Formula, Space group, System, Method, Result
BaCu8P4, P-1, "(100)-oriented surface, 15.1 Å slab", DFT-PBEsol, vacuum work function 4.65 eV
Mn2Ga2Si, P-3m1, -, vdW-DF-cx, electronic DOS in a window of about ±0.2 eV centered on the Fermi energy 0.632 states/eV per atom; spin polarization P close to the Fermi level 20.74 %; largest on-site spin moment 2.007 μB